Within r²SCAN+rVV10, polar orthorhombic HfO₂ (space group Pca2_1) with 3.12% of the cations replaced by Mg and 3.12% by W (stress-free, one quasi-random Hf30MgWO64 cell, uniform polarization reversal through the tetragonal structure) (remark: the tetragonal structure is no minimum here, so the path may pass by others) is found to have an anion switching displacement relative to the cations (mean) of 0.563 Å and an effective charge per anion over the polarisation reversal path of -1.96 e.
polar orthorhombic (Pca21) Hf0.5Zr0.5O2 with uncompensated vacancies on 1.56% of the O sites ((111) film at +2% biaxial strain, one quasi-random Hf16Zr16O63 cell, uniform polarization reversal with the polar and spacer layers swapping roles) was studied in r²SCAN+rVV10, where its anion switching displacement relative to the cations (mean) equals 0.538 Å and its effective charge per anion over the polarisation reversal path equals -1.98 e.
polar orthorhombic (Pca21) ZrO2 with La on 3.12% of the cation sites and H on 1.56% of the anion sites (stress-free, one quasi-random Zr31LaO63H cell, uniform polarization reversal with oxygen crossing the cation planes, through Pbcm) was studied in r²SCAN+rVV10, where its anion switching displacement relative to the cations (mean) equals 0.708 Å and its effective charge per anion over the polarisation reversal path equals -1.99 e.
polar orthorhombic ZrO₂ (space group Pca2_1) with 6.25% of the cations replaced by Al and 6.25% by Ta ((001) film at -2% biaxial strain, one quasi-random Zr28Al2Ta2O64 cell, uniform polarization reversal with the polar and spacer layers swapping roles) was studied in r²SCAN+rVV10, where its anion switching displacement relative to the cations (mean) equals 0.556 Å and its effective charge per anion over the polarisation reversal path equals -2.05 e.